Calculated properties

According to detailed balance with unit sticking on r²SCAN+rVV10//rev-vdW-DF2, Al(N(CH3)2)(CH3)2 adsorbed on Mo(321) (remark: the same calculation in rev-vdW-DF2 missed its lab check on binding energies; some starts fell apart, so it may be short-lived) has a base-10 logarithm of the desorption rate constant in s⁻¹ at 200 °C of -16.8, a base-10 logarithm of the desorption rate constant in s⁻¹ at 300 °C of -10.5 and a base-10 logarithm of the desorption rate constant in s⁻¹ at 400 °C of -6.2.
At the detailed balance with unit sticking on rev-vdW-DF2 level, AlHF2 on the Al-terminated (110) surface of Al3Ti (remark: this method missed its lab check on binding energies) shows a base-10 logarithm of the desorption rate constant in s⁻¹ at 200 °C of -2.0, a base-10 logarithm of the desorption rate constant in s⁻¹ at 300 °C of 1.3 and a base-10 logarithm of the desorption rate constant in s⁻¹ at 400 °C of 3.6.
According to detailed balance with unit sticking on optB88-vdW//rev-vdW-DF2, MoBr4 adsorbed on Si-terminated hexagonal MoSi2(10-11) (remark: the same calculation in rev-vdW-DF2 missed its lab check on binding energies; the surface itself rearranges) has a base-10 logarithm of the desorption rate constant in s⁻¹ at 200 °C of -13.6, a base-10 logarithm of the desorption rate constant in s⁻¹ at 300 °C of -8.0 and a base-10 logarithm of the desorption rate constant in s⁻¹ at 400 °C of -4.1.
According to detailed balance with unit sticking on r²SCAN+rVV10//rev-vdW-DF2, cyclo[CH2CH2CH2CH2CH2] adsorbed on Si-terminated MnP-type RhSi(011) (axes b < a < c) (remark: the same calculation in rev-vdW-DF2 missed its lab check on binding energies) has a base-10 logarithm of the desorption rate constant in s⁻¹ at 200 °C of 10.5, a base-10 logarithm of the desorption rate constant in s⁻¹ at 300 °C of 11.4 and a base-10 logarithm of the desorption rate constant in s⁻¹ at 400 °C of 12.0.
At the detailed balance with unit sticking on r²SCAN+rVV10//rev-vdW-DF2 level, SiBr3N(CH3)2 adsorbed on Si-terminated NbSi2(10-12) (remark: the same calculation in rev-vdW-DF2 missed its lab check on binding energies) shows a base-10 logarithm of the desorption rate constant in s⁻¹ at 200 °C of 10.5, a base-10 logarithm of the desorption rate constant in s⁻¹ at 300 °C of 11.8 and a base-10 logarithm of the desorption rate constant in s⁻¹ at 400 °C of 12.7.
According to detailed balance with unit sticking on rev-vdW-DF2, CH3C(O)CHO* on Cu(111) (remark: this method missed its lab check on binding energies) has a base-10 logarithm of the desorption rate constant in s⁻¹ at 200 °C of 7.2, a base-10 logarithm of the desorption rate constant in s⁻¹ at 300 °C of 9.2 and a base-10 logarithm of the desorption rate constant in s⁻¹ at 400 °C of 10.5.
According to detailed balance with unit sticking on rev-vdW-DF2, SiF2 adsorbed on Ni/Si-terminated NiSi(010) (axes b < a < c) (remark: this method missed its lab check on binding energies; some starts fell apart, so it may be short-lived) has a base-10 logarithm of the desorption rate constant in s⁻¹ at 200 °C of -5.1, a base-10 logarithm of the desorption rate constant in s⁻¹ at 300 °C of -1.3 and a base-10 logarithm of the desorption rate constant in s⁻¹ at 400 °C of 1.3.
At the detailed balance with unit sticking on r²SCAN+rVV10//rev-vdW-DF2 level, c-CH2CH2CH2CH2CH2CH2/W(110) (remark: the same calculation in rev-vdW-DF2 missed its lab check on binding energies) shows a base-10 logarithm of the desorption rate constant in s⁻¹ at 200 °C of 7.1, a base-10 logarithm of the desorption rate constant in s⁻¹ at 300 °C of 8.5 and a base-10 logarithm of the desorption rate constant in s⁻¹ at 400 °C of 9.5.
At the detailed balance with unit sticking on optB88-vdW//rev-vdW-DF2 level, CH3F/δ-Ni2Si(100) (Ni-terminated, axes b < a < c) (remark: the same calculation in rev-vdW-DF2 missed its lab check on binding energies) shows a base-10 logarithm of the desorption rate constant in s⁻¹ at 200 °C of 10.9, a base-10 logarithm of the desorption rate constant in s⁻¹ at 300 °C of 11.5 and a base-10 logarithm of the desorption rate constant in s⁻¹ at 400 °C of 11.9.
According to detailed balance with unit sticking on optB88-vdW//rev-vdW-DF2, surface-bound N2 on (210)-oriented TiSi (silicon termination, axial lengths b < c < a) (remark: the same calculation in rev-vdW-DF2 missed its lab check on binding energies) has a base-10 logarithm of the desorption rate constant in s⁻¹ at 200 °C of 8.1, a base-10 logarithm of the desorption rate constant in s⁻¹ at 300 °C of 9.2 and a base-10 logarithm of the desorption rate constant in s⁻¹ at 400 °C of 10.0.
According to detailed balance with unit sticking on rev-vdW-DF2, the H2 adsorbate on a Si/Ti-terminated (131) slab of C54-type TiSi2 (bulk axes a < b < c) (remark: this method missed its lab check on binding energies) has a base-10 logarithm of the desorption rate constant in s⁻¹ at 200 °C of 10.4, a base-10 logarithm of the desorption rate constant in s⁻¹ at 300 °C of 10.9 and a base-10 logarithm of the desorption rate constant in s⁻¹ at 400 °C of 11.3.
According to detailed balance with unit sticking on r²SCAN+rVV10//rev-vdW-DF2, atomic I on the mixed Al/Rh-terminated RhAl(110) surface (remark: the same calculation in rev-vdW-DF2 missed its lab check on binding energies) has a base-10 logarithm of the desorption rate constant in s⁻¹ at 200 °C of -20.5, a base-10 logarithm of the desorption rate constant in s⁻¹ at 300 °C of -14.5 and a base-10 logarithm of the desorption rate constant in s⁻¹ at 400 °C of -10.3.
At the detailed balance with unit sticking on RPBE//rev-vdW-DF2 level, CH3NCH2 adsorbed on the Co/Si termination of CoSi(100) (remark: the same calculation in rev-vdW-DF2 missed its lab check on binding energies) shows a base-10 logarithm of the desorption rate constant in s⁻¹ at 200 °C of 9.4, a base-10 logarithm of the desorption rate constant in s⁻¹ at 300 °C of 10.9 and a base-10 logarithm of the desorption rate constant in s⁻¹ at 400 °C of 11.9.
At the detailed balance with unit sticking on optB88-vdW//rev-vdW-DF2 level, CH2CHCHCCCH2 adsorbed on the Al/Ir termination of IrAl(110) (remark: the same calculation in rev-vdW-DF2 missed its lab check on binding energies) shows a base-10 logarithm of the desorption rate constant in s⁻¹ at 200 °C of -11.7, a base-10 logarithm of the desorption rate constant in s⁻¹ at 300 °C of -6.1 and a base-10 logarithm of the desorption rate constant in s⁻¹ at 400 °C of -2.2.
According to detailed balance with unit sticking on r²SCAN+rVV10//rev-vdW-DF2, CO adsorbed on Pt(111) (remark: the same calculation in rev-vdW-DF2 missed its lab check on binding energies) has a base-10 logarithm of the desorption rate constant in s⁻¹ at 200 °C of -6.1, a base-10 logarithm of the desorption rate constant in s⁻¹ at 300 °C of -2.2 and a base-10 logarithm of the desorption rate constant in s⁻¹ at 400 °C of 0.5.
At the detailed balance with unit sticking on rev-vdW-DF2 level, Al(CH3)Cl2* on Ru(0001) (remark: this method missed its lab check on binding energies; a bond is so stretched that an adsorbate may be little more than its pieces; some starts fell apart, so it may be short-lived) shows a base-10 logarithm of the desorption rate constant in s⁻¹ at 200 °C of -8.9, a base-10 logarithm of the desorption rate constant in s⁻¹ at 300 °C of -4.4 and a base-10 logarithm of the desorption rate constant in s⁻¹ at 400 °C of -1.4.
At the detailed balance with unit sticking on r²SCAN+rVV10//rev-vdW-DF2 level, cyclo[CH2CH2CH2CH2CH2CH2] adsorbed on Si-terminated Mo5Si3(110) (remark: the same calculation in rev-vdW-DF2 missed its lab check on binding energies) shows a base-10 logarithm of the desorption rate constant in s⁻¹ at 200 °C of 10.2, a base-10 logarithm of the desorption rate constant in s⁻¹ at 300 °C of 11.0 and a base-10 logarithm of the desorption rate constant in s⁻¹ at 400 °C of 11.5.
At the detailed balance with unit sticking on RPBE//rev-vdW-DF2 level, TaI5 on the Al-terminated (110) surface of Al3Ta (remark: the same calculation in rev-vdW-DF2 missed its lab check on binding energies; some starts fell apart, so it may be short-lived) shows a base-10 logarithm of the desorption rate constant in s⁻¹ at 200 °C of 6.9, a base-10 logarithm of the desorption rate constant in s⁻¹ at 300 °C of 8.7 and a base-10 logarithm of the desorption rate constant in s⁻¹ at 400 °C of 10.0.
At the detailed balance with unit sticking on optB88-vdW//rev-vdW-DF2 level, AlH2(N(CH3)2) adsorbed on Al/Co-terminated CoAl(110) (remark: the same calculation in rev-vdW-DF2 missed its lab check on binding energies) shows a base-10 logarithm of the desorption rate constant in s⁻¹ at 200 °C of -19.2, a base-10 logarithm of the desorption rate constant in s⁻¹ at 300 °C of -13.1 and a base-10 logarithm of the desorption rate constant in s⁻¹ at 400 °C of -8.8.
According to detailed balance with unit sticking on RPBE//rev-vdW-DF2, an adsorbed F atom on the Si-terminated IrSi(011) surface (axes b < a < c) (remark: the same calculation in rev-vdW-DF2 missed its lab check on binding energies) has a base-10 logarithm of the desorption rate constant in s⁻¹ at 200 °C of -39.1, a base-10 logarithm of the desorption rate constant in s⁻¹ at 300 °C of -29.7 and a base-10 logarithm of the desorption rate constant in s⁻¹ at 400 °C of -23.2.
At the detailed balance with unit sticking on RPBE//rev-vdW-DF2 level, adsorbed AlHCl2 on the Al-terminated γ-TiAl(110) surface (remark: the same calculation in rev-vdW-DF2 missed its lab check on binding energies) shows a base-10 logarithm of the desorption rate constant in s⁻¹ at 200 °C of 3.6, a base-10 logarithm of the desorption rate constant in s⁻¹ at 300 °C of 5.9 and a base-10 logarithm of the desorption rate constant in s⁻¹ at 400 °C of 7.5.
According to detailed balance with unit sticking on rev-vdW-DF2, CH3CH(CH3)NCH2 adsorbed on the Al/Ni termination of NiAl(110) (remark: this method missed its lab check on binding energies) has a base-10 logarithm of the desorption rate constant in s⁻¹ at 200 °C of 5.7, a base-10 logarithm of the desorption rate constant in s⁻¹ at 300 °C of 7.9 and a base-10 logarithm of the desorption rate constant in s⁻¹ at 400 °C of 9.4.
At the detailed balance with unit sticking on r²SCAN+rVV10//rev-vdW-DF2 level, CH3CHCH2* on Ir(211) (remark: the same calculation in rev-vdW-DF2 missed its lab check on binding energies) shows a base-10 logarithm of the desorption rate constant in s⁻¹ at 200 °C of -6.4, a base-10 logarithm of the desorption rate constant in s⁻¹ at 300 °C of -2.3 and a base-10 logarithm of the desorption rate constant in s⁻¹ at 400 °C of 0.6.
At the detailed balance with unit sticking on optB88-vdW//rev-vdW-DF2 level, AlBr3 adsorbed on the Al/Sc termination of Al3Sc(111) (remark: the same calculation in rev-vdW-DF2 missed its lab check on binding energies) shows a base-10 logarithm of the desorption rate constant in s⁻¹ at 200 °C of -5.1, a base-10 logarithm of the desorption rate constant in s⁻¹ at 300 °C of -1.4 and a base-10 logarithm of the desorption rate constant in s⁻¹ at 400 °C of 1.1.